Simulation summary

Cs2PbZnO4 in No. 7
functional: DFT-HSE06
calculated band gap: 2.52 eV